Tl2Ga2Te3Se (space group Fmm2) / PW91 (remark: doubtful: it includes the strain energy of another functional's geometry) / E_form: -0.40 eV/atom
Ca₂GePd₂ (space group Fdd2, no. 43), (100)-oriented surface, 7.4 Å thin film / GGA-PBEsol / electron work function: 3.49 eV
Ag2AlGaTe4 (space group I-4) / GGA-PBE / E_form: -0.32 eV/atom
Si₂Sn (space group P3m1, no. 156), (112̄0)-oriented surface, film thickness: 6.2 Å, termination: H / r2SCAN+D3(BJ) / E_vac − E_CBM: 3.23 eV